Compound	Space group	System	Functional	Remark	Result
La2Pd3AgP4	P-4m2	As substituting for P (site 3 of 3), 25% As	DFT (PBEsol)	-	density of states within about 0.4 eV of the Fermi level 0.343 states/eV per atom
GaAl7Sb8	Cm	neutral Sb vacancy (site 4 of 8), 32-atom cell, from the pure elements	r2SCAN+D3(BJ)	-	formation energy 3.63 eV
Sr2Au4Al3Ge	P-4m2	silicon substituting for germanium (Si_Ge), 1 in 4	DFT (r2SCAN)	-	density of states within about 0.4 eV of the Fermi level 0.387 states/eV per atom
HfPd9Zn2	P4/mmm	gold substituting for palladium (Au_Pd) (site 3 of 4), 1 in 18	hybrid DFT (HSE06)	-	substitution energy -0.09 eV
Ba3Mg6Cu2AgIn3	Fmm2	-	SOGGA	-	density of states within about 0.4 eV of the Fermi level 0.634 states/eV per atom
NbGa	I41/amd	(001) surface, 19.7 Å film	DFT (LDA)	-	work function 4.11 eV
Mg6Se4TeS	Cm	-	SCAN+rVV10	-	formation energy -1.38 eV/atom
Cu5Al2Si	I4/mmm	-	optB86b-vdW	doubtful: it includes the strain energy of another functional's geometry	formation energy -0.08 eV/atom
Zn4Al	-	(10-11) film, about 10 Å thick ({733} on the underlying cubic axes), with Cd for the outermost Zn	DFT (r2SCAN)	-	density of states within about 0.2 eV of the Fermi level 0.258 states/eV per atom
HfNb5C4	P-1	neutral interstitial niobium (Nb_i), 30-atom cell, from the pure elements	r2SCAN-L	doubtful: it includes the strain energy of another functional's geometry	formation energy 5.18 eV
beta-MoGe2	I4/mmm	Zn substituting for Ge, 1 in 18	DFT (r2SCAN)	-	lattice constant a 3.309 Å; lattice constant c 8.236 Å; mean distance from the doped site to its 10 nearest neighbours 2.724 Å; change in volume per atom -0.082 %
Sr2Sn2Bi	-	(110) surface slab, about 9 Å thick (on the ordered crystal's own axes), with In for the outermost Sn	TM	-	density of states within about 0.2 eV of the Fermi level 0.594 states/eV per atom